Calculated properties

formula	symmetry	system	method	remark	result
the reaction Al(EtCp)(CH3)2* → Al(CH3)2* + (EtCp)* on Al/Ru-terminated RuAl(110)	-	-	harmonic transition-state theory on optB88-vdW//rev-vdW-DF2	the same calculation in rev-vdW-DF2 missed its lab check on barriers; further bonds break past the saddle	log10 of the backward rate constant in s⁻¹ (300 °C, per site at unit coverages) 8.9; log10 of the reaction probability per collision from the gas (300 °C) 0.0
Mg1 Se2 Zn1	P-4m2, no. 115	erbium atom occupying a zinc lattice site, chemically ordered alloy	r2SCAN+rVV10	-	Bader charge of the Er atom (defect charge +1) 1.87 e
wurtzite-structured ZnO(0001) thin film with zirconium (0001) top and bottom electrodes shorted together	-	8 cation planes thick, hcp Zr strained to fit the film, single domain, planes counted from the interface that the polarization points away from	r2SCAN+rVV10	not checked against measurements; an interface reacted	mean cation Bader charge in cation plane 7 0.84 e; mean cation Bader charge in cation plane 8 -0.45 e
N2H4 adsorbed on C2H5-precovered Ru(10-15) with 5.9 C2H5 per nm²	-	1.35 nm² surface supercell	RPBE//rev-vdW-DF2	the same calculation in rev-vdW-DF2 missed its lab check on clean surfaces; the layer has a lower arrangement that the search missed; the search may have missed a lower arrangement of the layer	adsorption energy (negative if bound) 0.16 eV; change in adsorption energy from the clean surface (positive if weaker) 1.35 eV
pristine Rh(111)	-	band of the bend of CH bonded to two C and Rh (mixed with the C-C stretch of CH bonded to two C and Rh; the 4th highest in wavenumber of 6 such; one mode per cell) at the reacting site after the step RuCp2 → Ru(C5H5)* + C5H5*, 1.0 nm² supercell	PBEsol	not checked against measurements; the product may have lower forms	infrared intensity (per cell, field normal to the surface) 0.0 km/mol
cyclo-CH2CH2CH2CH2CH_ads at the Ir(100) surface	-	-	rev-vdW-DF2	-	shortest bond from adsorbate C to surface Ir 2.12 Å; longest C-C bond length within the adsorbate 1.54 Å; longest C-H bond length within the adsorbate 1.16 Å
bare Cu(111) surface	-	C atom (bonded to 3 H and N; one of 2 alike) of intact adsorbed (3-dimethylaminopropyl)dimethylindium, adsorbed at a surface density of 1.14 × 10¹⁴ per cm²	r2SCAN ΔSCF on r2SCAN+rVV10 geometries	its lab check passed, but had no case like this; partly dissociated, with a bond stretched by over 18%; at best metastable, as a reacted form is lower	core-level C 1s binding energy (from the Fermi level, calibrated to one measured line) 285.28 eV
glassy Zn2SiO4	-	reaction Si-O + NH3 → Si-NH2 + H-O of one molecule with one Si-O bond, single bond site chosen for a low-lying transition state (Si–O, 1.63 Å), Si attacked with 4 O bonded, O leaving with 1 Si and 2 Zn bonded at 112° and 141° to the bond, in the final (product) state	r2SCAN+rVV10	a learned potential made the glass; other bonds change too; the attacked bond doesn't fully break	distance from the attacked Si to the leaving O 1.68 Å; distance from the attacked Si to the molecule's N 1.98 Å; distance from the molecule's N to the transferred H 2.35 Å; distance from the leaving O to the transferred H 1.00 Å
C1 Si1	F-43m, no. 216	cleavage fracture on (100) planes, split across an interplanar gap of 1.09 Å, exposing silicon on one face and carbon on the opposite face	r2SCAN	-	density of broken bonds 21.1 per nm²; longitudinal elastic stiffness along the plane's normal 415 GPa
the reaction Al(iPr-amd)(C2H5)* → Al(iPr-amd)* + C2H5* on Al/Cu-terminated η2-CuAl(001) (axes b < c < a)	-	iPr-amd: N,N'-diisopropylacetamidinate	harmonic transition-state theory on r2SCAN+rVV10//rev-vdW-DF2	the same calculation in rev-vdW-DF2 missed its lab check on barriers	log10 of the forward rate constant in s⁻¹ (200 °C) 4.0; log10 of the forward rate constant in s⁻¹ (300 °C) 6.2; log10 of the forward rate constant in s⁻¹ (400 °C) 7.7; log10 of the backward rate constant in s⁻¹ (300 °C, per site at unit coverages) 10.5
amorphous indium gallium oxide with an atomic In:Ga ratio of 1:5	-	O atom (neighbours Ga at 1.82 Å (which has 4 O), Ga at 1.87 Å (5 O), Ga at 2.01 Å (5 O)), no defects, quench #2, broadening = 1 eV, energy calibrated to expt. ZnO peak	r2SCAN with half a core hole	such values missed their lab check; a learned potential made the glass	onset of the O K-edge absorption (where the cross-section reaches 0.25 Mb) 532.94 eV; centroid of the O K-edge absorption (over 528 to 548 eV) 539.45 eV; peak energy of the O K-edge absorption (1st of 3 peaks) 535.8 eV; peak energy of the O K-edge absorption (2nd of 3 peaks) 539.9 eV; peak energy of the O K-edge absorption (3rd of 3 peaks) 544.0 eV
monoclinic HfO2	-	lanthanum atom occupying a hafnium lattice site adjacent to a carbon atom occupying an oxygen lattice site, charge 0, spin 1/2, on the O site with 4 Hf at a mean 2.20 Å, about C1 symmetry, nucleus: C with 1 O at 1.40 Å, 3 Hf at 2.13 to 2.49 Å and 1 La at 2.56 Å, part of the defect and with the most spin	HSE06	-	isotropic ¹³C hyperfine coupling a 38.7 MHz; axial ¹³C hyperfine coupling b (A∥ = a + 2b) 55.5 MHz; net spin on the atom (in its Voronoi cell) 0.595 electrons; net s spin on the atom (in its PAW sphere) 0.015 electrons; net p spin on the atom (in its PAW sphere) 0.293 electrons
O vacancy with added S near the amorphous HfO2/amorphous InGaZnO4 interface	-	in the amorphous HfO2, 5.7 Å away from interface 1	HISS	one site in one model; a metastable level in HSE06; the passivant doesn't stay bonded at the defect; includes a wider rearrangement of the stack; its depth differs with its charge; the same calculation in HSE06 missed its lab check	transition level above valence band of amorphous InGaZnO4 (+5/+4) 2.77 eV
MoP	P-6m2	Li migration by the vacancy mechanism, on Mo's site, paired with a vacancy of Mo	PBEsol on r2SCAN geometries	the same calculation in r2SCAN missed its lab check; a structure wasn't relaxed in its final electronic state; a saddle isn't fully relaxed	activation energy of diffusion at a fixed vacancy concentration 3.96 eV
hydroxylated α-Al2O3(0001) (15.3 bridging OH/nm²)	-	surface O atom (bonded to H and 2 Al, and to Mg of the adsorbate; level with the adsorbate-free surface's top heavy atom; one of 3 alike) beside intact adsorbed Mg(EtCp)2, adsorbed at a surface density of 0.73 × 10¹⁴ per cm²	PBEsol ΔSCF on r2SCAN+rVV10 geometries	its lab check passed, but had no case like this; partly dissociated, with a bond stretched by over 18%	core-level O 1s binding energy (from the vacuum level of the adsorbate-free surface, calibrated to one measured line) 536.00 eV; core-level O 1s binding-energy shift (relative to the substrate's own line) 1.65 eV
homogeneous gas reaction HfF4 + GeH2 → Hf(GeH2F)F3 (bond insertion)	-	-	PW6B95-D3(BJ)//ωB97X-D3(BJ)	the same calculation in ωB97M-V missed its lab check on transition metals' reaction enthalpies; the bond is only partly broken in the product	reaction enthalpy at 298 K -59.4 kJ/mol